With HSE06 (relaxed in HSE06), we obtain for O interstitial in an amorphous In-Ga mixed oxide (In:Ga = 1:5 by moles of metal) (at a site where it rests at charge 0 as a peroxide ion, with O bonded to Ga at 1.87 Å, Ga at 2.12 Å, and O bonded to Ga at 1.89 Å, Fermi level at the conduction band minimum, against ½O2) (remark: a learned potential made the glass; not checked against measurements, and a related check on crystals missed; one site in one model; includes a lasting rearrangement of the glass) a formation energy (charge -1) of -0.10 eV and a formation energy (charge -2) of -2.00 eV.